Calculations on the C(Al) defect in α-AlF3 (R-3c) with HSE (remark: a charge may not be stable; this method missed its lab check) yield a lowest thermodynamically stable charge state of -5 e. Calculations on the reaction Al(CH3CH(CH2)CH3)2(acac)* → Al(CH3CH(CH2)CH3)2* + acac* on Al/Ru-terminated RuAl(110) (acac: acetylacetonate) with rev-vdW-DF2 (remark: the barrier may be too low, as DFT didn't follow the whole path; DFT didn't follow the whole path) yield a d_TS(Al-O), breaking bond of 2.51 Å, a transition-state imaginary-mode wavenumber with immobile slab atoms, sign dropped of 119 cm⁻¹, a net atomic Bader charges summed over the adsorbate in the transition state of -0.95 e and a ΔE_ZPE‡ for the forward reaction of -0.01 eV.